First-principles data

Ba1 Ca1 P2 (space group P-6m2) / MACE-MPA-0 (machine-learned potential) / cell volume per atom: 28.8 A^3/atom
Sn2HgBi2 (space group P-1), (001) surface, 23.0 Å film / PBEsol / average nearest-neighbour interatomic distance: 3.011 Å / slab thickness between the outermost nuclei: 21.69 Å / smallest interatomic separation: 2.907 Å
Ni2CuAl (space group R-3m), Ag substituting for Ni (next to 3 Al and 9 Ni), 25% Ag / r²SCAN (remark: doubtful) / average DOS within approximately ±0.4 eV of the Fermi level: 0.675 states/eV per atom
La3Ag3Zn8 (space group C2/m), Ba substituting for La (site 1 of 2), 1 in 6 / HSE06 / average DOS within approximately ±0.4 eV of the Fermi level: 0.431 states/eV per atom
MgNb2Rh3 (space group P4/mmm), (110) surface, 6.2 Å film / HSE06 / work function Φ: 4.46 eV
Cd3 Zr1 (space group Pm-3m), (111) surface plane, film thickness 15.0 Å / r²SCAN / average DOS within approximately ±0.2 eV of the Fermi level: 0.737 states/eV per atom
Cr5Ir (space group P4/mmm) / PBEsol / average DOS within approximately ±0.4 eV of the Fermi level: 1.109 states/eV per atom / largest local magnetic moment (spin contribution): 0.000 μB
N1 O1 P1 (space group I2_12_12_1), Si dopant on a P site, 1/12 substitution / r²SCAN+D3(BJ) (remark: doubtful: it includes the strain energy of another functional's geometry) / substitution energy E_sub: -0.01 eV
Ni1 S6 Ta2, neutral S vacancy (next to 1 Ni and 2 Ta) in a sheet, 27-atom supercell, referenced to the pure elements / HSE06 (remark: doubtful: it includes the strain energy of another functional's geometry) / formation energy: 2.67 eV
T2-Ta5B2Si, neutral interstitial B, 32-atom supercell / HSE06 / average DOS within approximately ±0.4 eV of the Fermi level: 0.221 states/eV per atom
Co7 Ir1 (space group Fm-3m), neutral Co vacancy (next to 12 Co), 32-atom supercell / HISS / average DOS within approximately ±0.4 eV of the Fermi level: 0.245 states/eV per atom / spin polarization P close to the Fermi level: -34.02 % / largest local magnetic moment (spin contribution): 2.197 μB
Pt6PdSn (space group P4/mmm) / LDA (VWN) / average DOS within approximately ±0.4 eV of the Fermi level: 1.023 states/eV per atom